Calculated properties

| compound | space group | case | method | result |
|---|---|---|---|---|
| Hf3S5Se | #8 | freestanding sheet, N = 2 layers | rVV10 | ionization energy 6.13 eV |
| ordered GeSe0.25S0.75 | - | freestanding sheet | PBE | computed band gap 1.46 eV |
| matlockite-type BaFI (1 0 0) | #129 | 11.5 Å thin film | HSE06@PBE | electron affinity 1.25 eV |
| CoSi2 (cobalt silicide) | - | (111)-cut slab, around 9 angstroms thick, outermost silicon swapped out for tungsten | PBEsol | mean distance to the nearest neighbour 2.305 Å; height between the outermost atoms 7.879 Å; distance from a replaced site to the nearest atom of the rest of the film 2.313 Å |